AlAsGa<sub>2</sub>InP<sub>3</sub> in Pm was studied in HSE06, where its K<sub>0</sub> equals 79 GPa.
Within HISS, a (110)-oriented surface of C<sub>5</sub>Ta<sub>2</sub>VW<sub>2</sub> in I4/mmm (6.5 Å slab) is found to have a work function of 4.0 eV.
Within r²SCAN, AgMnBr3 in C2/m is found to have a CBM effective mass of 0.30 m_e.
Yttrium at the lanthanum position (Y<sub>La</sub>) (next to 3 S and 3 Se) in AsLa<sub>8</sub>S<sub>3</sub>Se<sub>4</sub> in R-3m (1 in every 16 substituted) was studied in LDA (remark: doubtful: it includes the strain energy of another functional's geometry), where its substitution energy E<sub>sub</sub> equals 0.4 eV.